DFT results

Formula & Symmetry & Case & Theory & Remark & Result \\
\hline
MoReS$_3$Se & P3m1, trigonal & -0.5% biaxial strain in the (0001) plane & PBE+D3(BJ) & - & D(E) averaged from about 0.2 eV below to about 0.2 eV above E$_F$ 0.386 states/eV per atom; energy relative to the unstrained structure 0.493 meV/atom; avg. in-plane stress (+ = tension) -0.930 GPa \\
CoO & I$\bar{4}$m2, tetragonal & +3.6% shear strain between [110] and [001] & DFT (PBE) & - & total magnetic moment per atom 0.00 μB per atom \\
zircon (ZrSiO$_4$) & - & +0.75% biaxial strain in the (001) plane & PET-OMat-S (machine-learned potential) & - & energy relative to the unstrained structure 1.294 meV/atom; avg. in-plane stress (+ = tension) 2.425 GPa \\
InBN$_2$ & R3m, rhombohedral & - & PET-OMat-S (machine-learned potential) & - & stiffness matrix element C11 -9470 GPa; stiffness matrix element C12 9800 GPa; stiffness matrix element C13 95.18 GPa; stiffness matrix element C33 543.3 GPa; stiffness matrix element C44 -342.4 GPa \\
LiFeN & P6$_3$mc, hexagonal & - & MACE-MPA-0 (machine-learned potential) & doubtful: it relaxed to a cell whose proportions differ from the given one's by over 8%; without LO-TO splitting & maximum zone-center phonon frequency (no LO-TO splitting) 436 cm-1 \\
PrSmO$_3$ & P3m1, trigonal & - & DFT (PBEsol) & - & largest single-site spin moment (m$_{max}$) 5.098 Bohr magnetons; total energy with respect to the P2/m-ordered phase 3.522 meV/atom \\
BaTaO$_3$ & Pm$\bar{3}$m, cubic & +2% biaxial strain in the (111) plane, other dimensions held & r2SCAN meta-GGA & - & D(E) averaged from about 0.2 eV below to about 0.2 eV above E$_F$ 0.247 states/eV per atom; energy relative to the unstrained structure 13.80 meV/atom; avg. in-plane stress (+ = tension) 8.085 GPa \\
TaNbO$_5$ & Pm, monoclinic & +2.4% biaxial strain in the (010) plane, other dimensions held & SevenNet-0+D3(BJ) (machine-learned potential) & - & energy relative to the unstrained structure 21.80 meV/atom; avg. in-plane stress (+ = tension) 8.969 GPa \\